DFT results

formula  symmetry  system  functional  remark  result
Co(CO)2 adsorbed on Co(0001)  -  -  RPBE//rev-vdW-DF2  the same calculation in rev-vdW-DF2 missed its lab check  formation energy (against Co(s), CH4(g), H2O(g) and H2(g)) 3.94 eV
β-Si₃N₄(0001) surface terminated with 6.0 NH₂ and 6.0 NH per nm²  -  band of the antisymmetric N-H stretch of weakly hydrogen-bonded NH2 bonded to Si (4 modes per cell) at the reacting site before the step N-H* + Hf(MeCp)2Me(OMe) → N-Hf(MeCp)2(OMe)* + CH4, 1.5 nm² cell  GGA-PBEsol  not checked against measurements; rough, from few k-points  infrared intensity (per cell, summed over both in-plane directions) 140 km/mol
gaseous TaCl4(OAc)  -  name: (acetato)tetrachlorotantalum  ωB97X-D3(BJ)  -  shortest Ta-Cl distance (center to ligand) 2.270 Å; longest Ta-Cl distance (center to ligand) 2.320 Å; Ta-O distance (center to ligand) 2.146 Å; smallest Cl-Ta-Cl angle 93 degrees; largest Cl-Ta-Cl angle 170 degrees; smallest Cl-Ta-O angle 85 degrees
Y-doped wurtzite Al₀.₆₇Sc₀.₃₃N with Y on 16.7% of cation sites  -  (0001) film at -3% biaxial strain, one quasi-random Al24Sc16Y8N48 cell, single domain  r²SCAN  not checked against measurements  piezoelectric constant e33 1.90 C/m²; piezoelectric constant e31 -0.79 C/m²; piezoelectric constant e15 -0.49 C/m²; piezoelectric constant e31,f of a clamped film -1.92 C/m²
HZO  No. 7  interstitial Pd atom, an ordered alloy, in the lowest form on its migration path  GGA-PBEsol  a rival form or path lies close; not checked against measurements  relaxation volume (charge 0) 14.4 Å³
amorphous Al₂O₃ with 7.2 F/nm²  -  reaction Al* + 3 F* + 3 SiI4(g) → Al vacancy + AlI3(g) + 3 SiFI3(g) at a top Al atom (originally bonded to 2 O and 2 F), 1.11 nm² cell  ωB97M-V//r2SCAN+rVV10  r2SCAN+rVV10 missed its lab check on which materials etch; one patch of a glass that a learned potential made; the surface is metastable, as it has a lower form  overall reaction energy per atom removed 2.40 eV
fluorinated monoclinic ZrO2(001), with 7.5 bridging F per nm²  -  1.07 nm² cell  r2SCAN+rVV10  -  highest occupied level of the slab's upper half (relative to vacuum) -8.15 eV; lowest unoccupied level of the slab's upper half (relative to vacuum) -3.70 eV
gas-phase reaction La(SiH3)3 → La(SiH3)2 + SiH3  -  -  a collision-limit estimate on r2SCAN-D4//PBE0-D3(BJ)  not checked against measurements  log10 of an upper bound on the high-pressure rate constant in s⁻¹ (200 °C) -6.1; log10 of an upper bound on the high-pressure rate constant in s⁻¹ (300 °C) -2.0; log10 of an upper bound on the high-pressure rate constant in s⁻¹ (400 °C) 0.8
tungsten disilicide  No. 139  La dissolved, rich limits set by the pure elements or spontaneous vacancies, ignoring other compounds  optB86b-vdW on r2SCAN geometries  the same calculation in r2SCAN missed its lab check; may not be converged with the cell's size; this route is in doubt  equilibrium activation energy of diffusion by Si vacancies, from its most stable site (W-rich) 1.03 eV; equilibrium activation energy of diffusion by Si vacancies, from its most stable site (Si-rich) 2.11 eV
indium gallium zinc oxide  No. 160  Fe on the Ga site  HSE  this method missed its lab check on levels  emission width at 300 K (electron capture at charge +1) 0.71 eV
pristine GaN(101̄0) after adsorption of 2.0 HCl/nm²  -  reaction HCl(g) → HCl(surface, split or whole), 0.99 nm² cell  HSE06//r2SCAN+rVV10  not checked against measurements  mean reaction energy (from zero up to this coverage) -3.13 eV; mean reaction energy (from 1.0 per nm² up to this coverage) -3.32 eV
bare Mo(110) surface  -  full inhibitor layer of 1,3-diisopropylimidazol-2-ylidene (bound by IiPr → C9H15N2* + ½ H2), 1.54 nm² cell, 2.0 molecules per nm²  RPBE//r2SCAN+rVV10  r2SCAN+rVV10 missed its lab check on layers' densities and losses  mean reaction energy per molecule 0.14 eV; reaction energy of putting back the most weakly held molecule 0.98 eV
m-hafnium oxide  -  Li on the Hf site, charge -2, spin 1/2, about C1 symmetry, nucleus: O with 2 Hf at 2.14 to 2.21 Å and 1 Li at 2.18 Å, with the most spin  PBEsol on HSE06 geometries  this charge is never the stable one  isotropic ¹⁷O hyperfine coupling a -21.0 MHz; axial ¹⁷O hyperfine coupling b (A∥ = a + 2b) -94.9 MHz; quadrupole coupling eQVzz/h of ¹⁷O -10.9 MHz; net spin on the atom (in its Voronoi cell) 0.655 electrons
amorphous In-Ga-Zn oxide (In:Ga:Zn = 3:1:2)  -  In atom (neighbours O at 2.12, 2.23, 2.25, 2.25 and 2.32 Å; H at 1.78 Å; nearest metal Zn at 3.06 Å; 1.78 Å from the defect) at interstitial H (charge -1; as H on metal; nearest metals In at 1.8 Å, In at 2.0 Å, In at 2.8 Å, In at 3.0 Å and In at 3.4 Å)  r²SCAN  not checked against measurements; a learned potential made the glass; usually not the lowest form at this charge; includes a lasting rearrangement of the glass; without the cell's charged background, about 0.2 eV higher per unit of positive charge; with the core hole its sign may differ  initial-state In 1s binding-energy shift (relative to its element's mean in the defect-free film) 0.02 eV; initial-state In 1s binding-energy shift (relative to the same atom without the defect) -0.14 eV
aqueous reaction in which ethaneperoxoic acid oxidizes Ge(OH)₃-H at its Ge–H bond  -  3 further explicit waters, etchant at 1 mol/L, multistep oxidation  ωB97M-V/SMD//B3LYP-D4  this method missed its lab check; the change with temperature is unreliable; B3LYP-D4 and ωB97M-V disagree, so the saddle may be misplaced; probably too high, as this functional overestimates saddles with a long O-O bond; ωB97M-V's barriers for Ge and SiGe are far above those from measured etch rates  Gibbs energy barrier at 80 °C (largest rise from the reactants or any minimum reached first) 146.6 kJ/mol; log10 of the Eyring rate per bond in s⁻¹ (80 °C, 1 mol/L of etchant) -8.8
sodium- and aluminum-codoped wurtzite ZnO, with 16.7% and 16.7% of cation sites occupied, respectively  -  stress-free, one quasi-random Zn32Na8Al8O48 cell  GGA-PBEsol  the same calculation in r2SCAN+rVV10 missed its lab check; the gap is narrow, which makes responses unsure  optical permittivity perpendicular to c 4.28; optical permittivity along c 4.37
the gas-phase dissociative electron attachment e⁻ + ZnEt(SMe) → ZnEt⁻ + SMe  -  -  r2SCAN-D4//ωB97X-D3(BJ)  not checked against measurements  thermochemical threshold energy at 0 K 2.55 eV
N₂ on the Al/Rh-terminated (110) surface of RhAl  -  -  r2SCAN+rVV10//rev-vdW-DF2  the same calculation in rev-vdW-DF2 missed its lab check  adsorption energy (negative if bound) -0.65 eV; formation energy (against NH3(g) and H2(g)) 1.34 eV
gallium antimonide-I  -  B on the Ga site, neutral  PBEsol (partly with r2SCAN force constants) + T-matrix and Boltzmann transport  the same calculation in r2SCAN missed its lab check; the host's gap nearly or wholly closes in this functional  lattice thermal conductivity at 300 K (1e17 defects/cm³) 29.9 W/(m K); lattice thermal conductivity at 300 K (1e18 defects/cm³) 29.8 W/(m K); lattice thermal conductivity at 300 K (1e19 defects/cm³) 28.3 W/(m K); lattice thermal conductivity at 300 K (1e20 defects/cm³) 20.9 W/(m K); lattice thermal conductivity at 300 K (1e21 defects/cm³) 9.96 W/(m K)
Si(100)-(2×1), with one Cl on each dimer atom  -  etch step (*Si)2(*SiCl)SiCl + CF2(g) → (*Si)(*SiCl)SiCl-CF2-*Si (CF2 inserting into the Si-Si back bond), 1.18 nm² cell  rev-vdW-DF2//r2SCAN+rVV10  not checked against measurements  adsorption energy before reaction (negative if bound) -0.10 eV; reaction energy (from the separated reactants to the product) -1.35 eV
the reaction HCHO* → CH2* + O* on Si-terminated PtSi(011) (axes b < a < c)  -  -  harmonic transition-state theory on optB88-vdW//rev-vdW-DF2  the same calculation in rev-vdW-DF2 missed its lab check on barriers  log10 of the forward rate constant in s⁻¹ (200 °C) 3.1; log10 of the forward rate constant in s⁻¹ (300 °C) 5.0; log10 of the forward rate constant in s⁻¹ (400 °C) 6.3; log10 of the reaction probability per collision from the gas (300 °C) 0.0
clean Si(001)-2x1  -  reaction SnCl2(g) → SnCl2* (addition to dangling bonds; the Sn atom bridges the two sites) at the two atoms of one dimer (bare Ge and bare Ge), 2.36 nm² cell  rev-vdW-DF2//r2SCAN+rVV10  not checked against measurements  reaction energy (from the separated reactants to the product) -0.79 eV
boron-doped Al₀.₆₇Sc₀.₃₃N, hexagonal BN-like polymorph with planarity enforced, 16.7% cation-site doping  -  clamped to the wurtzite phase's (0001) plane at -2% biaxial strain, one quasi-random Al24Sc16B8N48 cell  r2SCAN+rVV10  not checked against measurements  lattice constant a 3.154 Å; lattice constant c 4.886 Å
initially clean Ge(100)-p(2×2) with buckled dimers after adsorption of 1.6 HF molecules per nm²  -  1.28 nm² cell  r2SCAN+rVV10  from a provisional projection  mean F-Ge ICOHP (added F bonded to 1 Ge) -6.74 eV; mean F-Ge bond order ICOBI (added F bonded to 1 Ge) 0.66
(Al, F) co-doped rutile TiO₂ with 1 Al replacing Ti and 1 F replacing O in 8 formula units  -  lowest arrangement found, (110) film clamped to the lattice of RuO2, space group Cm, the ideal rutile cell's axes a ≤ b  DFT-LDA  not checked against measurements  lattice constant a 4.448 Å; lattice constant b 4.448 Å; lattice constant c 3.077 Å; volume per formula unit 30.43 Å³; largest deviation of a cell angle from 90° 1.2 degrees
magnesium oxide  No. 225  Mg knock-on, bonded to 6 O, 184-atom cell at 0 K, kicked along [-0.03 0.87 1], 41° from pointing at a bonded neighbour, on a line that passes 0.2 Å from the Mg atom 3.0 Å ahead, one trajectory after a recoil of 39.1 eV  r2SCAN molecular dynamics  -  potential energy over the perfect crystal's (at 34.77 fs) 20.38 eV; potential energy over the perfect crystal's (at 52.1 fs) 24.21 eV; potential energy over the perfect crystal's (at 77.99 fs) 23.28 eV; potential energy over the perfect crystal's (at 114.6 fs) 22.40 eV; potential energy over the perfect crystal's (at 173.94 fs) 18.77 eV; potential energy over the perfect crystal's (at 256.44 fs) 16.87 eV
rock salt AlN with Hf on 18.8% of the cation sites and compensating vacancies on 6.25% of the cation sites  -  stress-free, one quasi-random Al36Hf9N48 cell  DFT-LDA  the same calculation in r2SCAN+rVV10 missed its lab check  energy relative to the wurtzite phase 58.9 meV per formula unit
perovskite CaTiO₃ supercell of 8 formula units with 1 Ti replaced by Sc and another 1 by Nb  -  lowest arrangement found, stress-free, space group P1, pseudocubic axes a ≤ b ≤ c  DFT-LDA  not checked against measurements; the cell is polar, so this may be a frozen ferroelectric's response; includes local shifts around the defects  ionic polarization from formal charges 3.9 μC/cm²
non-crystalline SiO₂ carrying 4.1 Si-CH₃ terminations per nm² of surface  -  C atom (bonded to 3 H and Al; one of 3 alike) of intact adsorbed AlMe3, coverage 0.69 per nm²  HSE06 ΔSCF on r2SCAN+rVV10 geometries  not checked against measurements; one small patch, and a learned potential made the glass; at best metastable, as a reacted form is lower  core-level C 1s binding-energy shift (relative to C bonded to 3 H and Al in gaseous AlMe3) -1.85 eV
interstitial nitrogen impurity just beneath the (100) face of rhodium  -  1.7 N atoms/nm², most stable site 2.15 to 4.3 Å deep  r2SCAN+rVV10 on rescaled rev-vdW-DF2 geometries  the same calculation in rev-vdW-DF2 missed its lab check on pure metals  absorption energy (N taken from gaseous NH3 minus 3/2 H2, negative if exothermic) 2.59 eV; energy relative to N on the surface 2.27 eV
gas-phase reaction ZrCp(NMe2)3 → ZrCp(NMe2)2 + NMe2  -  -  a collision-limit estimate on ωB97M-V//PBE0-D3(BJ)  not checked against measurements  log10 of an upper bound on the high-pressure rate constant in s⁻¹ (200 °C) -18.0; log10 of an upper bound on the high-pressure rate constant in s⁻¹ (300 °C) -11.4; log10 of an upper bound on the high-pressure rate constant in s⁻¹ (400 °C) -6.8
Na atom inserted into amorphous In₂O₃  -  charge +1, Fermi level at mid-gap, mean over cells' lowest sites  PBEsol on r2SCAN geometries  not checked against measurements; a learned potential made the glass  solution energy (against bulk Na) -2.40 eV; solution energy (against a free Na atom) -3.56 eV